Computed values

formula & space group & system & functional & remark & result & lab value \\
\hline
Ca$_{3}$SiSe$_{5}$ & Pmn2$_{1}$ & - & r2SCAN & - & enthalpy of formation -1.6 eV atom⁻¹ & - \\
Be2B6O11 & P-1 & - & r2SCAN & - & enthalpy of formation -2.6 eV atom⁻¹ & - \\
CoNi$_{2}$Ge$_{2}$ & Pmma & - & r2SCAN & - & magnetic moment 0.0 μB per atom & - \\
Nb4Mn6ZnAl & P-3m1 & - & r2SCAN & - & magnetic moment 0.0 μB per atom & - \\
FeAlSb & F-43m & - & r2SCAN+rVV10 & - & enthalpy of formation 0.0 eV atom⁻¹ & - \\
SrNi$_{3}$B$_{3}$ & C2/m & - & r2SCAN & - & bulk modulus 115 GPa & - \\
TiCrAs & P-62m & - & r2SCAN & - & average volume per atom 15 A^3/atom & - \\
Ga$_{2}$GeSb & I-42d & - & r2SCAN+rVV10 & - & magnetic moment 0.0 μB per atom & - \\
CaSeO$_{3}$ & R3c & - & r2SCAN & - & bulk modulus 72 GPa & - \\
Sn$_{2}$IrO$_{6}$ & Pbcn & - & r2SCAN+rVV10 & - & density 8.47 g cm⁻³; formation energy with respect to competing phases 103 meV/atom; cohesive energy E$_{c}$ 5.04 eV atom⁻¹ & - \\
ZnAl$_{2}$SiN$_{4}$ & Pmn2$_{1}$ & compare: mixture & BEEF-vdW & - & formation energy calculated with the BEEF-vdW functional -1.062 eV atom⁻¹; BEEF-vdW ensemble standard deviation of the formation energy 0.241 eV atom⁻¹; uncertainty in the energy above the competing-phase mixture 2 meV/atom; ensemble probability of stability against decomposition into its competing phases 100 % & - \\
YMoSe$_{3}$ & Pnma & - & r2SCAN+rVV10 & - & density 6.68 g cm⁻³; formation energy with respect to competing phases 127 meV/atom; cohesive energy E$_{c}$ 5.00 eV atom⁻¹ & - \\
Bi$_{2}$O$_{3}$ & Cm & - & r2SCAN+rVV10 & - & enthalpy of formation -1.2 eV atom⁻¹ & Bi2O3 (P21/c): formation enthalpy -573.9 kJ/mol \\
NdNi2SbO6 & P63/m & - & r2SCAN+U+rVV10 & 4f moments left out & magnetic moment 0.0 μB per atom & - \\
CaCo3B2 & P6/mmm & - & r2SCAN & - & density 6.25 g cm⁻³; formation energy with respect to competing phases 75 meV/atom; cohesive energy E$_{c}$ 4.99 eV atom⁻¹; electronic density of states at the Fermi level N(E$_{F}$) 0.27 per eV per atom & - \\
KPtTl & F-43m & - & r2SCAN & - & average volume per atom 31 A^3/atom & - \\
Zn4BeO5 & Cmc21 & - & r2SCAN & - & density 5.51 g cm⁻³; cohesive energy E$_{c}$ 4.27 eV atom⁻¹ & - \\
Ag$_{2}$TeO$_{3}$ & P2$_{1}$/c & - & r2SCANh & - & calculated band gap 2.9 eV & - \\
Ge$_{3}$MoO$_{6}$ & P-1 & - & r2SCAN+U & - & enthalpy of formation -1.7 eV atom⁻¹ & - \\
MgTi14O25 & P1 & - & r2SCAN+U & - & bulk modulus 179 GPa & - \\
Rb$_{4}$Ag$_{4}$BrF$_{15}$ & Cm & - & r2SCAN & - & enthalpy of formation -1.8 eV atom⁻¹ & - \\
Ni$_{2}$Pd$_{6}$Ag & I4/mmm & - & r2SCAN & - & rigidity modulus 62 GPa; Young's modulus E 167 GPa & - \\
nitratine (NaNO3) & R-3c & - & r2SCAN & - & magnetic moment 0.0 μB per atom & - \\
TiMn$_{3}$RuP$_{4}$ & P2$_{1}$/m & - & r2SCAN+rVV10 & - & density 5.88 g cm⁻³; formation energy with respect to competing phases 108 meV/atom; cohesive energy E$_{c}$ 4.70 eV atom⁻¹; electronic density of states at the Fermi level N(E$_{F}$) 0.30 per eV per atom & - \\